First-principles data

Q: What does r2SCAN+rVV10 give for monoclinic BaSr2LaSe4 (P2/m)?
A: The worst-axis ρ_0λ is 39.2 ×10⁻¹⁶ Ω m².